Simulation summary

With rev-vdW-DF2, we obtain for an ordered monolayer of the phosphonic acid C12H27O3P (R-PO(OH)2 → RPO3* + H2, R = dodecyl) on (100) face of bare copper (coverage 5.26 molecules nm⁻², 2 per surface cell) (remark: not checked against measurements) a reaction energy per molecule relative to the uncoated surface and gas-phase molecules (negative = favorable) of -1.26 eV, a monolayer formation energy per unit area from the uncoated surface and the gas (negative if favourable) of -6.6 eV/nm² and a φ (uncoated substrate) of 4.81 eV.